DFT results

When an unsupported 1.12-nm-thick nanosheet with (10-10) faces, made of molybdenum phosphide (MoP) (P-6m2) (8 atomic layers, unlike faces with the top one P-terminated, with 9.7 Cl atoms/nm² adsorbed in an ordered layer on the top face) is calculated with DFT-r2SCAN, the adsorbate height h_Cl measured from the film's topmost atom is 2.04 Å and the shortest Cl–P adsorbate–substrate distance is 2.04 Å.